| Compound | Space group | System | Method | ΔHf [eV/atom] | expt. |
|---|---|---|---|---|---|
| Sr2AuGaS4 | C2/c | no spin | r²SCAN | -1.50 | - |
| Ta3C | #12 | - | r²SCAN | -0.50 | - |
| Y4TiSb5 | Pmma | - | r2SCAN+rVV10 | -1.10 | - |
| Nb4Gd3O3 | #8 | - | r²SCAN | -1.78 | - |
| PtCuSe2 | #47 | - | r2SCAN+rVV10 | -0.20 | - |
| TiCuTeO5 | #12 | - | r2SCAN+rVV10 | -1.84 | - |
| WSnTiO7 | #2 | - | r2SCAN+rVV10 | -2.52 | - |
| IrO3 | #63 | - | r2SCAN+rVV10 | -0.49 | - |
| Cu2KCl4F | #14 | - | r²SCAN | -1.33 | - |
| NiGe2O5 | #1 | - | r2SCAN+U | -1.70 | - |
| ZnLaO2 | #11 | - | r²SCAN | -2.64 | - |
| PdSi6 | #164 | - | r²SCAN | -0.11 | - |
| IrHfBa2O6 | #164 | - | r²SCAN | -2.71 | - |
| AlSrC2 | #166 | - | r²SCAN | -0.09 | - |
| Al2Ni2O5 | #51 | - | r2SCAN+U+rVV10 | -2.40 | - |
| WCuNO6 | #2 | - | r2SCAN+rVV10 | -1.27 | - |
| Au2SiTe3 | #14 | spin polarization neglected | r2SCAN+rVV10 | -0.03 | - |
| As2Te3 | #14 | spin polarization neglected | r2SCAN+rVV10 | 0.02 | As2Te3 (monoclinic, C2/m): formation enthalpy -37.7 kJ/mol (298.15 K) |
| Al2MgSiO6 | #148 | - | r²SCAN | -3.07 | - |
| CuFe(CO3)2 | C2 | - | r2SCAN+U+rVV10 | -1.34 | - |
| Al2BiO5 | #11 | - | r2SCAN+rVV10 | -2.49 | - |
| kesterite ZnAg2SiS4 | - | - | r²SCAN | -0.61 | - |
| Al4LaSi3 | #147 | - | GGA-PBEsol | -0.18 | - |
| Mo3N | #182 | - | r²SCAN | -0.21 | - |
| Mn2Ti7Nb2N9 | I4/mmm | - | r²SCAN | -1.59 | - |
| Mn2Nb4Ge | #191 | - | r²SCAN | -0.22 | - |
| Al2Mg2O5 | #55 | - | r²SCAN | -3.09 | - |
| HfMn4P2 | P42/mnm | - | r²SCAN | -0.64 | - |
| FeHfSi3 | #71 | - | r²SCAN | -0.46 | - |
| Li7Mn20O40 | Cm | - | r2SCAN+U | -1.99 | - |
| SeF4 | #19 | spin polarization neglected | r2SCAN+U+rVV10 | -1.81 | - |
| CoFeNb2 | #12 | - | r²SCAN | -0.06 | - |